Crystal; Space group; Case; Functional; Remark; Lattice thermal conductivity (LTC) with 1 × 10^17 defects/cm^3 at T = 300 K [W m⁻¹ K⁻¹]; Lattice thermal conductivity at 300 K for a defect concentration of 1 × 10¹⁸ cm⁻³ [W m⁻¹ K⁻¹]; Lattice heat conductivity for 1 × 10¹⁹ defects per cubic centimeter at 300 K [W m⁻¹ K⁻¹]; 300 K lattice thermal conductivity at a defect density of 1E20 cm-3 [W m⁻¹ K⁻¹]
3C-SiC; F-43m; Sc_C defect, charge +1, Sc relaxed off the site, like an interstitial beside a vacancy, no free-carrier scattering; PBEsol (partly with r2SCAN force constants) + T-matrix and Boltzmann transport; "the same calculation in r2SCAN missed its lab check on dopants that give free carriers; the defect's scattering is probably a little low; may not be converged in the phonon mesh; from a small supercell, whose images affect the defect strongly"; 480; 459; 348; 174